{"compound": "ZnGaAlTe4", "space_group": "No. 82", "method": "r2SCAN+rVV10 and r2SCAN", "frequency of the most intense IR-active phonon [cm^-1]": 317, "highest infrared intensity among the vibrational modes [km/mol]": 430, "combined IR intensity of all vibrational modes [km/mol]": 1421, "highest polar LO phonon frequency [cm^-1]": 327}